First-principles data

## PtSi/Si(111) interface, with Ge segregated at the interface
r2SCAN with HSE06 band edges results
remark: this method failed its lab check
electron barrier: 0.64 eV
hole barrier: 0.48 eV

## ML MoS₂/AuAl₂(111)
r2SCAN+rVV10 with HSE06 band edges results
remark: this method failed a lab check: a barrier's change between two contacts, against spectra
electron barrier: 0.493 eV
hole barrier: 1.585 eV

## NbAu2 on AlGaN2(0001)
r2SCAN with HSE06 band edges results
remark: this method failed its lab check
electron barrier: 0.79 eV
hole barrier: 3.39 eV

## Ba₃SnO(100)/PbZrO₃(001) interface
r2SCAN+rVV10 with HSE06 band edges results
remark: this method failed a lab check: a barrier's change between two metals on one substrate
electron barrier: 0.12 eV
hole barrier: 3.41 eV